BaPbTi$_2$O$_6$ (Imm2), neutral $\mathrm{V_{Ti}}$ center, calculated in a cell of 30 atoms | hybrid DFT (HSE06) | theoretical widest gap near the Fermi level: 1.555 eV | theoretical gap between filled and empty levels: 1.536 eV
scheelite calcium wolframate, $\mathrm{Mo_{W}}$ center, 1-in-4 replacement | RPBE | theoretical widest gap near the Fermi level: 3.585 eV | theoretical gap between filled and empty levels: 3.585 eV
SnSiO4 (C2221) | hybrid DFT (HSE06) | theoretical widest gap near the Fermi level: 4.923 eV | theoretical gap between filled and empty levels: 4.923 eV
GeSiO$_4$ (Cc) | HSE06@PBE | theoretical widest gap near the Fermi level: 5.909 eV | theoretical gap between filled and empty levels: 5.909 eV
GaAl2As3 (Imm2), P substituting for As (next to 2 Al and 2 Ga), 1 in 15 | DFT (PBEsol) | theoretical widest gap near the Fermi level: 1.344 eV | theoretical gap between filled and empty levels: 1.344 eV
Mg$_2$Cd$_2$Se$_3$Te (P3m1) | DFT (LDA) | theoretical widest gap near the Fermi level: 0.665 eV | theoretical gap between filled and empty levels: 0.665 eV
Mg$_6$ZnS$_7$ (R$\bar{3}$m), neutral $\mathrm{S_{Mg}}$ center (site 3 of 3), calculated in a cell of 42 atoms | HSE06+D3(BJ) (remark: doubtful) | theoretical widest gap near the Fermi level: 1.178 eV
Sb2Se2Te (R3m), P substituting for Te, 1 in 7 | r²SCAN+D3(BJ) | theoretical widest gap near the Fermi level: 0.330 eV | theoretical gap between filled and empty levels: 0.000 eV